{"formula": "N3NbTa2", "sg": "P-62m, no. 189", "xc": "the learned potential PET-MAD", "height above the crystal of the lowest other structure found, as a learned potential alone relaxes both [meV per atom]": 3}